| Compound | Symmetry | System | Functional | Remark | Surface formation energy [J/m²] | measured |
|---|---|---|---|---|---|---|
| zinc-blende BP | F-43m | (110) surface, 16.1 Å film | PBEsol | doubtful: it includes the strain energy of another functional's geometry | 2.19 | - |
| MnP-type PdGe (100) surface | Pnma | 8.6 Å slab | PET-OMat-S (machine-learned potential) | - | 1.20 | - |
| W2Mo | Cmmm | (010) surface, 9.5 Å film | MACE-MPA-0 (machine-learned potential) | - | 3.68 | - |
| Ti3CN2 | I4/mmm | (001) surface, 12.7 Å film | RPBE | doubtful: it includes the strain energy of another functional's geometry | 0.79 | - |
| Ga₅P₂As₂Sb (010) surface | Cm | 6.0 Å slab | LDA | doubtful: it includes the strain energy of another functional's geometry | 0.84 | - |
| pyrite-type ZnSe₂ (110) surface | - | 4.5 Å slab | PET-MAD-S 1.6 (machine-learned potential) | - | 0.30 | - |
| corundum-type Ga₂O₃ (0001) surface | - | 9.0 Å slab | PET-MAD-S 1.6 (machine-learned potential) | - | 1.21 | - |
| K2Be2AsP | P-6m2 | (11-20) surface, 7.6 Å film | PET-MAD-S 1.6 (machine-learned potential) | - | 0.60 | - |
| NiCdSn2 | P-3m1 | (10-10) surface, 11.0 Å film | PBE | doubtful: it includes the strain energy of another functional's geometry | 0.64 | - |
| AuAlSn₂ (112̄0) surface | P3̄m1 | 6.8 Å slab | MACE-MPA-0 (machine-learned potential) | - | 0.51 | - |
| tetragonal perovskite SrHfO₃ (100) surface | - | 5.7 Å slab | PBE | doubtful: it includes the strain energy of another functional's geometry | 1.11 | - |
| monoclinic HfO2 | P21/c | (001) surface, 5.2 Å film | PBEsol | - | 1.45 | - |
| Nb (001) surface | - | 16.5 Å slab | r²SCAN | doubtful: it includes the strain energy of another functional's geometry | 2.43 | Nb (Im-3m): mean surface energy = 2.1 J/m² (high temperature, printed temperature unit doubtful) |
| InTe (110) surface | Fm3̄m | 4.4 Å slab | revPBE+D3(BJ) | doubtful | 0.53 | - |
| NiSi (010) surface | Pmmn | 9.8 Å slab | MACE-MPA-0 (machine-learned potential) | doubtful | 1.66 | - |
| CdZnSe₂ (112̄0) surface | R3m | 12.6 Å slab | LDA | doubtful: it includes the strain energy of another functional's geometry | 0.41 | - |
| PdPt₂Ni (110) surface | Pmmm | 6.7 Å slab | PBE | - | 1.52 | - |
| Ge₂BiSbTe₅ (010) surface | Cm | 6.1 Å slab | LDA | doubtful: it includes the strain energy of another functional's geometry | 0.20 | - |
| RuB2-type OsB₂ (100) surface | - | 8.6 Å slab | r2SCAN+rVV10 | doubtful: it includes the strain energy of another functional's geometry | 2.88 | - |
| LiBiSeTe (100) surface | Pmn2₁ | 4.5 Å slab | optB88-vdW | doubtful: it includes the strain energy of another functional's geometry | 0.26 | - |
| MgPb (110) surface | P4/mmm | 15.7 Å slab | LDA | - | 0.59 | - |
| CdAl₂SnSb₄ (010) surface | Cm | 4.5 Å slab | PBEsol | - | 0.44 | - |
| rutile-type RhO₂ (100) surface | - | 4.5 Å slab | PBEsol | - | 1.68 | - |
| BiSb₃SeTe₅ (010) surface | Cm | 6.4 Å slab | PET-OMat-S (machine-learned potential) | - | 0.26 | - |
| WAl12 | Im-3 | (001) surface, 11.3 Å film | PET-OMat-S (machine-learned potential) | - | 1.19 | - |
| SnGeSeTe (112̄0) surface | R3m | 8.5 Å slab | PET-OMAD-S (machine-learned potential) | - | 0.29 | - |
| Ti₂HfCN₂ (110) surface | I4/mmm | 6.6 Å slab | PET-OMAD-S (machine-learned potential) | - | 1.43 | - |
| RhCo (101̄0) surface | R3̄m | 6.1 Å slab | PET-OMat-S (machine-learned potential) | - | 2.24 | - |
| MgZnO₂ (112̄0) surface | R3m | 4.8 Å slab | r²SCAN | - | 1.36 | - |
| InGaAlP₃ (112̄0) surface | P3m1 | 7.9 Å slab | PET-OMat-S (machine-learned potential) | - | 0.67 | - |
| MgO (001) surface | - | 12.6 Å slab | PBEsol | - | 1.03 | surface energy = 1.2 J/m² ((001) face, extrapolated to 0 K) |
| AgAl (112̄0) surface | R3̄m | 10.4 Å slab | PBEsol | doubtful: it includes the strain energy of another functional's geometry | 1.04 | - |